First-principles data

Task: estimate the PBEsol at r2SCAN's lattice result for Hf on Si's site next to P on Si's site in α-quartz SiO2 [P3221] (charge +1, C1 symmetry, atom: the defect's P, with 4 O as neighbours).
Answer: Einstein wavenumber ν̃_E in the stiffest direction with the remaining atoms held fixed 772 cm⁻¹

Q: What does PBEsol give for rutile-type TiO2 ((100) film at -1% biaxial strain, space group Pnnm, the ideal rutile cell's axes) (remark: the same calculation in PBEsol on the r2SCAN+rVV10 structure missed its lab check; its symmetry isn't settled)?
A: The ion-clamped dielectric constant in the a direction is 7.36, the optical dielectric constant along the b axis is 7.20 and the c-axis electronic dielectric constant is 8.82.

Q: What does r2SCAN+rVV10//rev-vdW-DF2 give for CH3CNHCH2 on Ru(10-15) (remark: the same calculation in rev-vdW-DF2 missed its lab check)?
A: The energy of formation from CH4(g), NH3(g) and H2(g) is 2.01 eV.

Task: estimate the ωB97M-V//ωB97X-D3(BJ) result for the gas-phase dissociative electron attachment e⁻ + MoCl3(NEtMe) → MoCl3⁻ + NEtMe (remark: not checked against measurements).
Answer: thermodynamic threshold energy at 0 K 0.28 eV

Task: estimate the r2SCAN+rVV10 result for initially bare RuAl(110), after adsorbing 12.0 Cl per nm² (1.00 nm² cell) (remark: a rebuilt layer, which a real surface needn't reach; r2SCAN+rVV10's magnetism here may be an artefact).
Answer: pre-modification mean Bader charge of surface Ru that becomes bonded to 1 added Cl -1.83 e, mean Bader charge of surface Ru bonded to 1 added Cl, after modification -1.00 e, starting mean length of the surviving Ru–Al back bonds at surface Ru to which 1 added Cl will be bonded 2.577 Å and mean interatomic distance along intact Ru–Al back bonds in the modified surface, for surface Ru binding 1 added Cl 2.607 Å

Task: estimate the HSE06 result for a nitrogen monovacancy in zincblende boron nitride (charge 0, spin 1/2, about D2d symmetry, nucleus: B with 4 N at 1.56 Å, 2.52 Å from the atom with the most spin, mean of 8 alike) (remark: in a test radical the isotropic part was over 25% off the all-electron value).
Answer: A(¹¹B) principal value (smallest in magnitude) 6.40 MHz, intermediate-magnitude principal value of A(¹¹B) 6.62 MHz, principal ¹¹B hyperfine coupling constant with the largest absolute value 9.45 MHz and core-polarization correction to the ¹¹B Fermi-contact hyperfine coupling -0.76 MHz

Q: What does r2SCAN + one-dimensional multiphonon theory with HSE06 coupling give for a niobium-on-hafnium substitution in monoclinic hafnium oxide (total spin moment of 0 μB in the +1 charge state and 1 μB in the 0 charge state) (remark: from an extrapolated curve; other routes probably dominate; such values missed their lab check badly, and real capture can be far faster)?
A: The direct NMP electron capture cross section, 300 K, charge state +1 is 1.9e-14 cm².

Q: What does HISS give for an interstitial carbon atom in alpha-alumina (spin-polarized, total moment 1 μB at charge state +1 and 0 μB at charge state 0, not the lowest-energy structure but a metastable one at charge state 0) (remark: one charge is never the lowest (negative U); such values missed their lab check)?
A: The relaxation energy in charge state +1, from the equilibrium geometry of charge state 0 is 2.44 eV and the relaxation energy in charge state 0, from the equilibrium geometry of charge state +1 is 3.19 eV.

Task: estimate the r2SCAN + Boltzmann transport with a constant relaxation time result for Ga8Ag3Y3 [No. 71] (r2SCAN-relaxed structure, a < b < c) (remark: this method missed its lab check on Hall coefficients for a constant mean free path).
Answer: ordinary Hall coefficient R0 at 295 K in a weak field parallel to a (negative for electron-like carriers) -15.2 ×10⁻¹⁰ m³/C, low-field Hall coefficient R0 for H ∥ b at T = 295 K -5.76 ×10⁻¹⁰ m³/C, ordinary Hall coefficient R0 in the low-field limit (T = 295 K, H ∥ c, negative for electrons) -15.4 ×10⁻¹⁰ m³/C and orientationally averaged weak-field ordinary Hall coefficient at 295 K -12.1 ×10⁻¹⁰ m³/C

Task: estimate the transition-state theory on optB88-vdW//r2SCAN+rVV10 result for (ethylcyclopentadienyl)(pyrrolyl)ruthenium adsorbed on a full inhibitor layer of acetic acid (bound by AcOH + NH2* → C2H3O2* + NH3; 4.3 per nm²) on amorphous Si3N4 with 4.3 NH2 and 4.3 NH per nm² (1.16 nm² cell) (remark: not checked against measurements; one patch of a glass that a learned potential made; the slab has a lower form; with estimated vibrations).
Answer: activation energy for molecular desorption from the Arrhenius equation at 250 °C 0.94 eV, log10 of the molecular desorption rate constant in s⁻¹ at 150 °C 6.8, log10 of the molecular desorption rate constant in s⁻¹ at 250 °C 8.9 and log10 of the molecular desorption rate constant in s⁻¹ at 350 °C 10.4

Task: estimate the ωB97M-V/SMD//B3LYP-D4 result for Si-H bond oxidation by aqueous HO2⁻ (SiGe cluster model SiH2(GeH3)-H) (microsolvated by 3 additional H2O, c(etchant) = 1 mol/L, oxidation in multiple steps) (remark: this method missed its lab check; probably too high, as this functional overestimates saddles with a long O-O bond).
Answer: electronic energy of the second transition state relative to the separated reactants (H-O forms, Si-H breaks, O-O breaks and H transfer) 35.7 kJ/mol

Q: What does HSE06 give for a boron-on-silicon substitution in β-silicon carbide (3C polytype, charge 0, spin 1/2, about C3v symmetry, nucleus: Si with 4 C at 1.89 Å, 4.65 Å from the atom with the most spin, mean of 3 alike) (remark: the isotropic part lacks core polarization)?
A: The weakest principal silicon-29 hyperfine coupling is -1.04 MHz, the median-magnitude eigenvalue of A(²⁹Si) is -1.24 MHz and the largest-magnitude principal value of the ²⁹Si hyperfine tensor is -4.22 MHz.